Computed values

Task: estimate the r2SCAN result for η-AuSn4 in Ccce (+1% biaxial strain in the (001) plane, other dimensions held).
Answer: mean nearest-neighbour distance 2.904 Å, shortest center-to-vertex distance in the Sn coordination polyhedron 2.904 Å and maximum distance from Sn to its first-shell neighbors 3.096 Å